Task: estimate the r2SCAN+rVV10 result for the reaction OH* + MeOH → OMe* + H2O (surface group's replacement) on hydroxylated (0001) surface of wurtzite-type ZnO, bearing 5.6 bridging OH groups per square nanometre (in-plane supercell area 1.08 nm²) (remark: the polar slab has an unscreened field; the product isn't quite the equation's).
Answer: length of the new Zn-O bond in the product 1.91 Å

Q: What does rev-vdW-DF2 give for the reaction Al(CH3CH(CH2)CH3)2(iPr-amd)* → Al(CH3CH(CH2)CH3)2* + iPr-amd* on Al-terminated NiAl(100) (iPr-amd: N,N'-diisopropylacetamidinate) (remark: this method puts whole depositions too far uphill)?
A: The reaction energy (each species adsorbed separately) is -0.92 eV.

Q: What does HSE06//r2SCAN+rVV10 give for the removal of one surface atom as GeCl3(g) on Cl-saturated Ge(111) (one Cl bonded to each top Ge atom) after 6.4 Cl per nm² has been adsorbed (1.25 nm² slab cell) (remark: not checked against measurements; a rebuilt layer, which a real surface needn't reach; an upper bound)?
A: The removal energy (at the easiest site found, with any ligands taken from the surface) is 1.83 eV.

Q: What does r2SCAN give for a freestanding 0.66-nm-thick (112)-oriented thin film of Nb1 P1 (space group No. 109) (asymmetric slab of 6 atomic layers, ordered O adlayer (3.4 atoms/nm²) on the Nb-terminated top surface)?
A: The density of states at the Fermi level (per atom of the conductor) is 0.537 states/(eV atom).

Q: What does r2SCAN+rVV10 give for the reaction ZnEt2 → ZnEt* + Et* (dissociative adsorption) on m-ZrO₂(1̄11) surface, adsorbate-free (A_cell = 1.33 nm²) (remark: the saddle may be that of another motion; charges from the smooth valence density)?
A: The Bader charge of the reacting Zr atom at the transition state is 2.58 e, the Bader charge of the reacting O atom at the transition state is -1.27 e, the Bader charge of the reacting Zn atom at the transition state is 0.97 e and the Bader charge of the reacting C atom at the transition state is -0.37 e.

Task: estimate the HSE06 result for a Ti-on-Hf substitution paired with a N-on-O substitution in ferroelectric orthorhombic HfO₂ (charge 0, spin 1/2, on the O site with 3 Hf at a mean 2.10 Å, about C1 symmetry, nucleus: N with 1 Ti at 1.94 Å and 2 Hf at 2.26 Å, part of the defect and with the most spin) (remark: this charge is never the stable one; the electron may be partly the host's own).
Answer: principal ¹⁴N hyperfine value (smallest in size) -15.4 MHz, principal ¹⁴N hyperfine value (middle in size) -15.6 MHz, principal ¹⁴N hyperfine value (largest in size) 95.1 MHz and core-polarization part of the isotropic ¹⁴N hyperfine coupling -38.8 MHz

Q: What does r2SCAN+rVV10 give for the Mo interstitial in 2H-WSe₂ (space group No. 194) (remark: this charge state isn't settled)?
A: The Bader charge of the Mo atom (defect charge +3) is 1.29 e, the Bader charge of the Mo atom (defect charge +2) is 1.14 e, the Bader charge of the Mo atom (defect charge +1) is 0.97 e, the Bader charge of the Mo atom (defect charge 0) is 0.76 e and the Bader charge of the Mo atom (defect charge -1) is 0.69 e.

Task: estimate the LAK on r2SCAN geometries result for an O atom (bonded to 3 Ga; 3.94 Å from the defect) at interstitial H (charge -1; as a hydroxyl; nearest metals Ga at 2.5 Å, Ga at 2.6 Å, Ga at 3.1 Å, Ga at 3.1 Å and Ga at 3.2 Å) in amorphous Ga₂O₃ (a-Ga₂O₃) (remark: such values missed their lab check; a learned potential made the glass; metals trap two of the electrons; includes a lasting rearrangement of the glass).
Answer: quadrupole coupling C_Q of ¹⁷O 5.40 MHz